Simulation summary

| formula | space group | system | functional | remark | result |
|---|---|---|---|---|---|
| pyrite-type RuS2 | Pa-3 | Cl substituting for S, 1 in 16 | r²SCAN | - | theoretical electronic gap between occupied and empty levels 0.000 eV |
| triclinic Au5Pd4Sc | No. 2 | (001) slab, 6.1 Å thick layer | N12 | doubtful: it includes the strain energy of another functional's geometry | surface energy σ 1.29 J/m^2 |
| paramelaconite (Cu4O3) | - | substitutional beryllium impurity at the copper site (BeCu) (4-fold site), 12.5% Be-doped | GGA-PBEsol | doubtful: the cells may be in different spin or electronic states, so their differences needn't come from the stated change | N(E) within ~0.4 eV of E_F 0.350 states/eV per atom; spin polarisation in the vicinity of the Fermi level -18.88 %; total magnetic moment per cell 0.842 μB; largest atomic spin magnetic moment 0.380 μB |
| Al6NP4As | Pm | Sb substituting for P (site 4 of 4), 1 in 8 | r²SCAN | - | unit-cell parameter a 6.580 Å; b-axis lattice constant 3.818 Å; unit cell dimension c 9.333 Å; ⟨d⟩ from the doped site to its 4 NNs 2.522 Å; ΔV/V (per-atom volumes) 3.457 % |